Calculated properties

| Crystal | Space group | Case | Functional | Remark | Result |
|---|---|---|---|---|---|
| V_O defect in amorphous In-Ga-Sn oxide, In/Ga/Sn = 1/1/1 | - | - | HSE06 hybrid DFT | a learned potential made the glass; not checked against measurements; the RPA puts such levels lower in energy; some of its traps are shallow in r2SCAN, and may ionise in a larger cell | standard deviation over sites of the transition level (+2/0) 0.46 eV; standard deviation over sites of the transition level (+2/0, after any downhill hop at each charge) 0.45 eV; standard deviation over sites of the transition level (+2/0, with both charges kept at one site) 0.35 eV |
| Al vacancy near the interface of Al0.5Ga0.5N strained in-plane to the GaN(0001) lattice | - | 4.1 Å into the Al0.5Ga0.5N from interface 1, the Ga face, (0001), of GaN against Al0.5Ga0.5N, at a site bonded to 4 N, Fermi level at the VBM of GaN, against fcc Al | HSE06 hybrid DFT | one site in one model; a broken-symmetry spin state; a hybrid's energy for a metal is a doubtful reference; not checked against measurements | formation energy (charge +1) 8.96 eV |
| one In atom filling a monovacancy 4.4 Å beneath the Ru(10-11) surface | - | - | RPBE on rescaled rev-vdW-DF2 geometries | the same calculation in rev-vdW-DF2 missed its lab check on pure metals | substitution energy (In taken from gaseous InH3 minus 3/2 H2, Ru returned to solid Ru) -0.60 eV |
| tetragonal (P42/nmc) HfO2 with La on 6.25% of the cation sites and compensating vacancies on 1.56% of the O sites | - | clamped to the polar phase's (111) plane at +3% biaxial strain, in its own lowest orientation, one quasi-random Hf30La2O63 cell | GGA-PBEsol | not checked against measurements; the tetragonal cell is distorted, and is tetragonal only on average | shortest edge of the pseudocubic cell 5.141 Å; middle edge of the pseudocubic cell 5.150 Å; longest edge of the pseudocubic cell 5.229 Å |
| bare Ta(110) | - | C atom (in C6H18HfN3; bonded to 3 H and N; C-N 1.47 Å; one of 5 alike) of the adsorbed product of the step Hf(NMe2)4 → Hf(NMe2)3* + NMe2*, coverage 0.81 per nm² | r²SCAN on r²SCAN+rVV10 geometries | the product may have lower forms | Bader charge of C (ground state) 0.25 e; Bader charge of C (with the core hole, counting its charge) -0.82 e; adsorbate's gain of Bader electrons with the core hole (which overstates the charge transfer) 0.61; range of the initial-state C 1s shifts over the like atoms (highest less lowest) 0.34 eV |
| SiH3Cl* → SiH3* + Cl* on Ni/Si-terminated NiSi(111) with 1.9 Me-amd per nm² | - | 1.54 nm² cell, Me-amd: N,N'-dimethylacetamidinate | r²SCAN+rVV10//rev-vdW-DF2 | the same calculation in rev-vdW-DF2 missed its lab check on clean surfaces' barriers; the saddle has no imaginary mode on a rigid slab; the layer rearranges into a higher form than its reference, and a lower one may exist; the search may have missed a lower arrangement of the layer; a lower path, on which other bonds change too, may exist; the barrier may be too low, as DFT didn't follow the whole path; getting through the layer probably has a higher barrier | energy of the transition state relative to the gas-phase reactant -0.05 eV |
| α-quartz SiO2 | P3221 | Zr on Si's site next to interstitial O, net spin 2 μB at charge +2 and 1 μB at charge +1 | HSE06 hybrid DFT | it has rearranged away from the named sites; one vibration describes it poorly; such values missed their lab check | effective phonon energy (charge +2, along the +2/+1 configuration coordinate) 28 meV; Huang Rhys factor (charge +1, from the geometry of charge +2) 52; effective phonon energy (charge +1, along the +2/+1 configuration coordinate) 33 meV |
| amorphous oxide with a metal composition of In:Ga:Zn = 2:1:2 | - | Zn atom (bonded to 5 O; to 4 O without the defect; 2.71 Å from the defect) at an O vacancy holding one H (charge -1; as H on metal; the missing O was bonded to 2 In and 2 Zn; nearest metals In at 2.0 Å, Zn at 2.0 Å, In at 2.1 Å, Zn at 2.3 Å and Ga at 3.4 Å) | LAK on r²SCAN geometries | such values missed their lab check; a learned potential made the glass; it may ionize in a larger cell; metals trap two of the electrons, and in HSE06 such forms are almost never as stable as charge +1 | quadrupole coupling C_Q of ⁶⁷Zn 11.8 MHz |
| (0001)-oriented β-Si3N4 with 6.0 NH2 and 6.0 NH surface species per nm² | - | band of the antisymmetric N-H stretch of weakly hydrogen-bonded NH2 bonded to Si (2 modes per cell) at the reacting site after the step N-H* + Mo(NtBu)2(NMe2)2 → N-Mo(NtBu)2(NMe2)* + HNMe2, 1.5 nm² cell | rev-vdW-DF2 | the product may have lower forms | mean length of the stretching bonds 1.020 Å |
| an extra O atom in amorphous Ru80P20 | - | in one cell, at the highest saddle of the easiest endless path, with nearby atoms Ru 1.99, Ru 2.02, Ru 2.03, Ru 2.20, Ru 2.32 Å away, without zero-point energy | PBEsol on rescaled r²SCAN geometries | not checked against measurements; for H in metallic glasses such barriers are mostly above the measured ones; a learned potential made the glass | activation energy of permeation (per atom, from triplet O2 gas) 0.69 eV; activation energy of diffusion 1.29 eV |
| Si dangling bond with three N back-bonds and added NH2 near the Si3N4 interface on the polar faces of GaN | - | 5.1 Å into the amorphous Si3N4 from interface 2, the N face, (000-1), of GaN against Si3N4 | HSE06 hybrid DFT | one site in one model; shallow levels aren't counted; a lower structure may be missing | stable charge across the gap of GaN 0.00 e |
| amorphous indium-gallium oxide (1:2 In:Ga) | - | O atom (bonded to 2 In and 1 Ga at 1.83 to 2.18 Å), defect-free, quenched sample 7 | r2SCAN meta-GGA | such values missed their lab check; a learned potential made the glass | quadrupole coupling C_Q of ¹⁷O 5.55 MHz; field-gradient asymmetry η 0.47 |
| hydrogenated amorphous carbon (a-C:H) with 36% H (modelled as C96H54) | - | reaction C=C + NH3 → C(NH2)-CH of one molecule with one C=C bond, at one 1.34 Å bond picked as typical, with the attacked C bonded to 1 H and 2 C, and the double bond's other C to 3 C at angles of 117° and 126° to the bond | PBE0-D3(BJ) on r²SCAN+rVV10 geometries | the glass is a bond-switching model | theoretical gap of the cell at Γ (before the molecule comes) 3.67 eV; theoretical gap of the cell at Γ (with the molecule beside it, before it reacts) 3.78 eV; theoretical gap of the cell at Γ (at the transition state) 2.55 eV; theoretical gap of the cell at Γ (in the product) 3.81 eV |
| CH2CCH2O_ads on cobalt (0001) | - | - | rev-vdW-DF2 | - | shortest bond from adsorbate C to surface Co 1.91 Å; shortest bond from adsorbate O to surface Co 1.97 Å; longest C-H bond length within the adsorbate 1.11 Å; longest C-C bond length within the adsorbate 1.53 Å; C-O bond length within the adsorbate 1.45 Å |
| SrF2(111) | - | reaction Sr* + 2 F* + 2 Si(CH3)3(OCH3)(g) → Sr vacancy + Sr(OCH3)2(g) + 2 SiF(CH3)3(g) at a top Sr atom (originally bonded to 7 F), 1.29 nm² cell | rev-vdW-DF2//r²SCAN+rVV10 | r2SCAN+rVV10 missed its lab check on which materials etch | overall reaction energy per atom removed 6.60 eV |
| Al-doped tetragonal (P42/nmc) ZrO2 with Al on 12.5% of cation sites and compensating vacancies on 3.12% of O sites | - | clamped to the polar phase's (001) plane at +2% biaxial strain, in its own lowest orientation, one quasi-random Zr28Al4O62 cell | r²SCAN+rVV10 | not checked against measurements; the tetragonal cell is distorted, and is tetragonal only on average | shortest edge of the pseudocubic cell 5.007 Å; middle edge of the pseudocubic cell 5.127 Å; longest edge of the pseudocubic cell 5.348 Å |
| dissociation of adsorbed Al(N(CH3)2)Cl2 into adsorbed AlCl2 and adsorbed N(CH3)2 on Al/Ru-terminated RuAl(110) | - | - | harmonic transition-state theory on rev-vdW-DF2 | this method missed its lab check on barriers | log10 of the forward rate constant in s⁻¹ (200 °C) 5.9; log10 of the forward rate constant in s⁻¹ (300 °C) 7.1; log10 of the forward rate constant in s⁻¹ (400 °C) 8.0; log10 of the backward rate constant in s⁻¹ (300 °C, per site at unit coverages) 11.7; log10 of the reaction probability per collision from the gas (300 °C) 0.0 |
| unsupported 8-cation-layer ZrO2 (112) slab cleaved from the tetragonal P42/nmc phase | - | indexed on a 3.6 × 3.6 × 5.2 Å cell, with 1 × (O replaced by 2 F) on each face per 37 Å² cell | LDA on r²SCAN+rVV10 geometries | not checked against measurements; the bare film is only metastable; it may have no barrier to the lower form; only metastable | energy change from the bare film (per O replaced by 2 F, taking up HF and giving off H2O, negative if favorable) -3.120 eV |
| anatase titanium dioxide | - | point defect Y_Ti, charge 0, spin 1/2, about C2v symmetry, nucleus: Y with 6 O at 2.12 to 2.33 Å, part of the defect, 2.33 Å from the atom with the most spin | HSE06 hybrid DFT | a lower, rearranged state exists | net spin on the atom (in its Voronoi cell) -0.001 electrons; net s spin on the atom (in its PAW sphere) -0.001 electrons; net p spin on the atom (in its PAW sphere) -0.002 electrons; net d spin on the atom (in its PAW sphere) -0.003 electrons |
| amorphous InGaZnO4 generated with a cooling rate of 3 K/ps | - | Zn atom (neighbours O at 1.96, 2.00, 2.06 and 2.22 Å; H at 1.74 Å; nearest metal In at 2.86 Å; 1.74 Å from the defect) at an O vacancy with one H 2.4 Å away (charge -1; as H on metal; the missing O was bonded to 2 Ga and 1 Zn; the metals nearest to the vacant site are Zn at 1.4 Å, Ga at 1.4 Å, Ga at 2.0 Å, Zn at 3.4 Å and Zn at 3.7 Å) | HSE06 on r²SCAN geometries | such values missed their lab check; a learned potential made the glass; it may ionize in a larger cell; metals trap two of the electrons, and in HSE06 such forms are almost never as stable as charge +1 | quadrupole coupling C_Q of ⁶⁷Zn 32.8 MHz; field-gradient asymmetry η 0.15 |
| interstitial O atom in the vicinity of the a-HfO2/a-Al2O3 interface | - | 0.9 Å into the amorphous Al2O3 from interface 2, bonded to 2 O at charge +2, bonded to 2 Al + 2 Hf at charge -2 | HSE06 hybrid DFT | one site in one model; the defect moves or rebonds away from this site; not converged with the cell's size; this method missed its lab check; includes rebonding | mass-weighted displacement ΔQ between the charge states (0/-2) 9.0 amu^½ Å |
| decomposition of Ni(CH2CHCH2)* to Ni* + CH2CHCH2* on Si-terminated NiSi2(111) pre-dosed with 7.8 Si per nm² | - | 1.15 nm² cell | rev-vdW-DF2 | this method missed its lab check on clean surfaces' barriers; the surface itself rearranges; the saddle has no imaginary mode on a rigid slab; DFT didn't follow the whole path | activation barrier from the adsorbed reactant 1.22 eV; reverse activation barrier from the separately adsorbed products 1.56 eV |
| bare ZrN(100) | - | ordered monolayer of the amine C4H11N (R-NH2 → RNH2*, R = butyl), 3.82 molecules per nm², 2 per cell | rev-vdW-DF2 | - | number of gauche bonds in the tails 0 per cell; mean number of bonds to the surface 1 per molecule; mean bond length from the molecule's N to the surface's Zr 2.46 Å |
| ScF3(100) slab at its fivefold-coordinated site | - | ligand transfer F* + TiCl4 → Cl* + TiFCl3, which hands Cl to a top Sc atom (originally bonded to 5 F), 1.62 nm² cell | transition-state theory on rev-vdW-DF2//r²SCAN+rVV10 | r2SCAN+rVV10 missed its lab check on barriers; a higher saddle may lie on the way; a lower path may exist; the products lie above the transition state | log10 of the rate constant of crossing the barrier in s⁻¹ (from the adsorbed state, 150 °C) 5.9; log10 of the rate constant of crossing the barrier in s⁻¹ (from the adsorbed state, 250 °C) 7.4; log10 of the rate constant of crossing the barrier in s⁻¹ (from the adsorbed state, 350 °C) 8.3 |